Crystal  Symmetry  Theory  Formation energy [eV/atom]
SrV2PdO8  P-3  DFT (PBEsol)  -2.08
Ge1 O3 Sn1  R3̄c  DFT (PBEsol)  -1.26